Simulation summary

CrCo(110) surface [P4/mmm], t_film = 3.5 Å; PBEsol (remark: doubtful); average DOS within approximately ±0.2 eV of the Fermi level 1.463 states/eV per atom
GeSi₂C₂Sn [Cm]; r2SCAN; average DOS within approximately ±0.2 eV of the Fermi level 0.086 states/eV per atom
Ni2In3 [P-3m1], (10-10) surface, 11.3 Å film; PBE; average DOS within approximately ±0.2 eV of the Fermi level 0.497 states/eV per atom
Heusler LuCu₂In [Fm-3m]; PBEsol; average DOS within approximately ±0.2 eV of the Fermi level 0.328 states/eV per atom; mean magnitude of the group velocity on the Fermi surface 7.237 10⁵ m/s
C49 HfSi₂(100) surface, t_film = 9.1 Å; rev-vdW-DF2; average DOS within approximately ±0.2 eV of the Fermi level 0.508 states/eV per atom
Nb₂Cr₂CN(010) surface [P2₁/m], t_film = 6.1 Å; PBEsol (remark: doubtful: a missing or small moment may come from starting with too little spin, or none); average DOS within approximately ±0.2 eV of the Fermi level 0.738 states/eV per atom
CoAg [R-3m], (11-20) surface, 6.8 Å film; PBE; average DOS within approximately ±0.2 eV of the Fermi level 1.077 states/eV per atom; spin polarization near the Fermi level -68.81 %; highest spin magnetic moment among all atomic sites 1.874 Bohr magnetons
WMo [Cmmm], (100) surface, 11.0 Å film; vdW-DF-cx; average DOS within approximately ±0.2 eV of the Fermi level 0.876 states/eV per atom
FeSe [P4/nmm], nanosheet, 1L; rev-vdW-DF2 (remark: doubtful); average DOS within approximately ±0.2 eV of the Fermi level 0.717 states/eV per atom
FeGeSi [Ima2]; PBEsol; average DOS within approximately ±0.2 eV of the Fermi level 0.469 states/eV per atom; spin polarization near the Fermi level -29.56 %; highest spin magnetic moment among all atomic sites 1.054 Bohr magnetons
MnSb [P6₃/mmc]; PBE; average DOS within approximately ±0.2 eV of the Fermi level 0.620 states/eV per atom; mean magnitude of the group velocity on the Fermi surface 3.681 10⁵ m/s; spin polarization near the Fermi level -18.08 %; highest spin magnetic moment among all atomic sites 2.999 Bohr magnetons [lab value: ordered moment 3.3 μB (NiAs type, powder, for Mn, 293 K, magnetic form factor extrapolated to zero scattering vector, neutron diffraction)]
CSi₇(11-20) surface [R3m], t_film = 5.5 Å; PBEsol; average DOS within approximately ±0.2 eV of the Fermi level 0.233 states/eV per atom